Computed values

orthorhombic In$_{4}$GeS$_{3}$(100) slab (Pmmn, no. 59), t$_{film}$ = 8.3 Å
functional: HSE06 hybrid DFT
remark: doubtful: it includes the strain energy of another functional's geometry
γ$_{surf}$: 0.30 J m⁻²

Zr2In (P63/mmc)
functional: r2SCAN+rVV10+SOC
density of states N(E) averaged over approximately E$_{F}$ ± 0.2 eV: 0.996 states/eV per atom

Pd4P (I41/a), (110) surface, 7.2 Å film
functional: v2-sregTM
work function Φ: 4.79 eV

orthorhombic Zr$_{3}$Ti$_{3}$Ta$_{2}$N$_{2}$ (Fmmm, no. 69)
functional: DFT (PBEsol)
K$_{0}$: 177 GPa